First-principles data

Q: What does r2SCAN+rVV10 give for the reaction GaCl3(g) → GaCl2* + Cl* (dissociative adsorption; GaCl2 goes to the In adatom and Cl to the N rest atom) at an adatom and the nearest rest atom (bare In and bare N) on bare InN(000-1)-2×2 surface with In adatoms (in-plane supercell area 1.30 nm²)?
A: The formed Ga-In bond length in the final state (FS) is 2.58 Å and the formed Cl-N bond length in the final state (FS) is 1.77 Å.